free-standing (101) slab of polar orthorhombic (Pca21) ZrO2 with 4 cation layers, [001] polar axis, 1×2 in-plane supercell, 1 extra O²⁻ on the positive surface and 1 missing from the negative surface per 74 Å² / one-shot HSE06 on r2SCAN+rVV10 orbitals and geometries (remark: not checked against measurements; it may have no barrier to the lower form; only metastable) / E_surf (mean of both faces) 1.6 J/m^2 / relative energy with the bulk monoclinic (P21/c) phase set to zero 979.9 meV per cation / E(film with charges on its faces) − E(bare film), per charge pair -0.321 eV / ionisation potential shift relative to the clean slab (measured from the bulk valence band maximum, averaged over the two faces) 0.53 eV